First-principles data

At the DFT (PBEsol) level, GaNiTa in I4mm, No. 107 shows an elastic Debye temperature of 350.1 K.
At the HSE06 hybrid DFT level, Ra3BaTe4 in Pm-3m, No. 221 shows an elastic Debye temperature of 153.1 K.
At the DFT (PBEsol) level, In3TlSc4Se8 in R-3m, No. 166 shows an elastic Debye temperature of 252.9 K.
According to DFT (PBEsol), FeB4 in Pnnm has an elastic Debye temperature of 1117 K.
According to MACE-MPA-0 (machine-learned potential), AlVO4 (aluminum vanadate) in Cmcm, No. 63 has an elastic Debye temperature of 623.3 K.
At the DFT (PBEsol) level, Sn2Ge3C in Cm, No. 8 shows an elastic Debye temperature of 306.6 K.
At the DFT (PBEsol) level, HfMoN2 in P-6m2 shows an elastic Debye temperature of 612.0 K.
At the MACE-MPA-0 (machine-learned potential) level, ScNiPt3Au in R3m shows an elastic Debye temperature of 264.3 K.
According to DFT (PBEsol), Sc5Si2Te2 in Cmce, No. 64 has an elastic Debye temperature of 392.7 K.
At the DFT (PBEsol) level, TlY2RbS4 in P-6m2, No. 187 shows an elastic Debye temperature of 268.7 K.
At the r2SCAN meta-GGA level, TaNb2Mo13 in P4/mmm shows an elastic Debye temperature of 446.1 K.
At the MACE-MPA-0 (machine-learned potential) level, Sr2UAg2S5 in C2/m shows an elastic Debye temperature of 225.3 K.
According to DFT (PBEsol), MgIrP in P21/c has an elastic Debye temperature of 354.1 K.
According to EAM (force field), NiPt2Ag2Fe5 in Pmm2, No. 25 has an elastic Debye temperature of 277.2 K.
At the DFT (PBEsol) level, AgLiSb2O4 in Pm, No. 6 shows an elastic Debye temperature of 218.9 K.
According to DFT (PBEsol), SnCaN2 in R-3m, No. 166 has an elastic Debye temperature of 568.6 K.
According to DFT (PBEsol), SnWS3Se in Imm2, No. 44 has an elastic Debye temperature of 234.6 K.
According to DFT (PBEsol), PbCs2SbH in P2_1/m, No. 11 has an elastic Debye temperature of 104.1 K.
At the DFT (PBEsol) level, ordered Ga0.75Al0.25P0.5Sb0.5 in P3m1, No. 156 shows an elastic Debye temperature of 314.5 K.
According to DFT (PBEsol), Au3Lu in Pmmn, No. 59 has an elastic Debye temperature of 193.0 K.
At the DFT-LDA level, Fe3MnNi4 in I4/mmm, No. 139 shows an elastic Debye temperature of 547.9 K.
According to r2SCAN meta-GGA, TiW5PtAl in Pmm2 has an elastic Debye temperature of 352.9 K.
At the DFT (PBEsol) level, Mo2TaTi in P4mm, No. 99 shows an elastic Debye temperature of 357.7 K.
According to DFT (PBEsol), Cu2Ac2O5 in C2/m, No. 12 has an elastic Debye temperature of 332.4 K.
At the SevenNet-0 (machine-learned potential) level, Nb12Ti2Ta in I4/m, No. 87 shows an elastic Debye temperature of 126.0 K.
According to PET-MAD-S 1.6 (machine-learned potential), AlVTi4 in Amm2, No. 38 has an elastic Debye temperature of 362.0 K.
According to HSE06 hybrid DFT, Fr3CsH4O4 in P1 has an elastic Debye temperature of 109.8 K.
At the DFT (PBEsol) level, Ga8Cu3Pd2 in Cmmm, No. 65 shows an elastic Debye temperature of 258.7 K.
At the r2SCAN meta-GGA level, Zr4N3O in Cmmm, No. 65 shows an elastic Debye temperature of 607.3 K.
According to DFT (PBEsol), V2ZnN in R-3m has an elastic Debye temperature of 605.1 K.
At the PET-MAD-S 1.6 (machine-learned potential) level, ordered Rb0.5Na0.5Mg0.5Cd0.5Bi in Pmm2, No. 25 shows an elastic Debye temperature of 148.5 K.
At the PET-OMat-S (machine-learned potential) level, V4O2H7F in P1 shows an elastic Debye temperature of 479.4 K.